| formula | symmetry | system | method | remark | result |
|---|---|---|---|---|---|
| substitutional Al on the Si site near the interface of Si₃N₄ on the polar faces of Al₀.₂₅Ga₀.₇₅N | - | 0.8 Å into the amorphous Si3N4 from interface 2, the N face, (000-1), of Al0.25Ga0.75N against Si3N4, at a site bonded to 4 N | HISS | one site in one model; shallow levels aren't counted | stable charge state at the VBM of Al₀.₂₅Ga₀.₇₅N 0.00 e; stable charge state for the Fermi level at the Al₀.₂₅Ga₀.₇₅N conduction band minimum -1 e |
| amorphous In-Zn oxide (In:Zn = 1:2) | - | O atom (bonded to 4 In at 2.15 to 2.20 Å), defect-free, quenched sample 4 | r²SCAN with semicore states | such values missed their lab check; a learned potential made the glass | ¹⁷O C_Q -0.48 MHz |
| 4H-SiC | P63mc | vanadium (V, which isn't a vacancy) on Si's site next to interstitial H, on the quasi-cubic site of Si, net spin 1 μB at charge -1 and 2 μB at charge -2 | HISS | such values missed their lab check | vertical optical emission energy, conduction band to defect, charge -1 before capture 0.71 eV; vertical electron photoionization energy of the defect in charge state -2 1.51 eV; vertical PL energy, valence band hole captured by the defect at q = -2 2.17 eV; vertical optical ionization energy, hole to the valence band, initial charge state -1 2.97 eV |
| beta-Ga₂O₃ | - | point defect Cr_Ga, octahedrally coordinated Ga site, +1 charge state, spin with 2 unpaired electrons, without carrier scattering, 1e20 cm⁻³ defects, averaged over crystal directions | PBEsol (partly with r²SCAN force constants) + T-matrix and Boltzmann transport | the same calculation in r2SCAN missed its lab check on dopants that give free carriers; the defect's scattering is probably a little low; leaves out scattering by the defect's spin or reorientation; the change in the bonds probably reaches beyond the atoms calculated; sensitive to a small gap between the defect's levels | k_L (T = 200 K) 24.1 W/(m K); k_L (T = 400 K) 11.3 W/(m K); k_L (T = 600 K) 7.46 W/(m K) |
| Si dangling bond (backed by one Ge, one O and one Si) with added OH near the interface of SiO2 on Si0.5Ge0.5(001) strained to Si | - | in the Si₀.₅Ge₀.₅, 0.7 Å away from interface 2 | r2SCAN | one site in one model; this method missed its lab check | O–H bond length in charge state 0 0.970 Å; harmonic wavenumber of the O-H stretching vibration for charge state 0 3537 cm⁻¹; O-H stretch wavenumber with anharmonic correction, charge 0 3270 cm⁻¹; harmonic O-D bond-stretching wavenumber, charge state q = 0 2575 cm⁻¹; anharmonic O–D stretching-mode wavenumber (q = 0) 2434 cm⁻¹ |
| rutile SnO₂ | P4₂/mnm, No. 136 | point defect Ag_Sn, charge 0, spin 1/2, about C2h symmetry, nucleus: Sn with 6 O at 2.05 to 2.09 Å, 3.71 Å from the atom with the most spin, mean of 2 alike | DD-PBE0 on HSE06 geometries | the isotropic part lacks core polarization | a_iso(¹¹⁹Sn) 14.1 MHz; anisotropic ¹¹⁹Sn hyperfine coupling constant b (A∥ = a + 2b) -1.08 MHz |
| (0001)-oriented β-Si₃N₄ with 6.0 NH₂ and 6.0 NH surface species per nm² | - | band of the bend of NH bonded to two Si (the higher in wavenumber of 2 such; 3 modes per cell) at the reacting site after the step N-H* + SiHCl3 → N-SiHCl2* + HCl, A_cell = 1.5 nm² | rev-vdW-DF2 | not checked against measurements; the product may have lower forms | absolute IR intensity A per cell (E-field perpendicular to the surface) 150 km/mol |
| α-cristobalite SiO2(101) with 4.9 single silanols per nm² | - | etch step (*O)3SiF + HF(g) + HF(g) → (*O)2SiF2 + *OH + HF(g) (HF breaking the Si-O back bond, with a second HF as the proton's relay), 1.63 nm² cell | transition-state theory on r²SCAN+rVV10 | this method missed its lab check on barriers | log10 of the kinetic constant in s⁻¹ for the adsorbed molecule passing over the barrier at 25 °C -10.9; log10 of the kinetic constant in s⁻¹ for the adsorbed molecule passing over the barrier at 250 °C -1.1; log10 of the kinetic constant in s⁻¹ for the adsorbed molecule passing over the barrier at 600 °C 4.1 |
| V_N–2H complex near the Al₂SiO₅/GaN(0001) interface | - | Al₂SiO₅/GaN interface 1, gallium-polar (0001) orientation of the GaN, 1.5 Å into the GaN | HSE06 | one site in one model; the defect moves or rebonds away from this site; includes a wider rearrangement of the stack; its depth differs with its charge; this method missed its lab check | E_t − E_v (+3/+1), GaN 1.84 eV |
| OH⁻-induced splitting of WO₂(OH)-OWO₂OH (WO₃ model cluster) at its W–O bond under aqueous conditions | - | with 3 extra water molecules treated explicitly, 1 mol L⁻¹ etchant, via hydrolysis | ωB97M-V/SMD//B3LYP-D4 | this method missed its lab check; the vibrations don't confirm a saddle; the metal has fewer neighbors than in many solids, so may react far more easily than its film; the metal may hold too few waters; ωB97M-V's barriers on metals are below measured ones; forms with a further bridge, which can be much lower, were left out | gas-phase ΔE_el part of the activation Gibbs energy at 25 °C 56.8 kJ/mol; implicit-solvent correction to the activation free energy at 25 °C -14.5 kJ/mol; zero-point energy contribution to the Gibbs free energy of activation at 25 °C -6.3 kJ/mol; thermal contribution to the activation enthalpy (excluding zero-point energy) at 25 °C -0.8 kJ/mol; entropy term (-TΔS) of the free energy barrier at 25 °C 0.5 kJ/mol |
| LaAlO₃ in the amorphous state | - | reaction Al-O + HCl → Al-Cl + H-O of one molecule with one Al-O bond, at a 1.76 Å scissile bond chosen as representative, where the attacked aluminum has 4 O ligands and the leaving oxygen binds 2 Al and 1 La at 120° and 134° to the bond | r²SCAN on r²SCAN+rVV10 geometries | the same calculation in r2SCAN+rVV10 missed its lab check on reaction energies; a learned potential made the glass; other bonds change too; the search is unsure in glasses with a metal; the molecule falls apart with no barrier; the attacked bond doesn't fully break | overall reaction energy from the free gas molecule and guest-free glass to the product (negative if downhill) 1.11 eV |
| low-k organosilicate glass (SiCOH) with a 1:3 CH3:Si ratio (Si₃₀C₁₀O₅₅H₃₀ supercell) | - | reaction Si-CH3 + CH3OH → Si-OCH3 + CH4 of one molecule with one Si-CH3 bond, representative 1.83 Å Si–C bond, attacked Si with O at 1.61, 1.62, 1.64 Å and C at 1.83 Å, leaving C bonded to 3 H and 1 Si, angles to the bond 110°, 111°, 112° | r²SCAN+rVV10 | this method missed its lab check on reaction energies; the glass is a bond-switching model | reaction free energy ΔG (T = 25 °C, p = 1 bar for each gas, byproduct desorbed into the gas) -1.18 eV; reaction free energy ΔG (T = 400 °C, p = 1 bar for each gas, byproduct desorbed into the gas) -1.06 eV; reaction free energy ΔG (T = 900 °C, p = 1 bar for each gas, byproduct desorbed into the gas) -0.89 eV |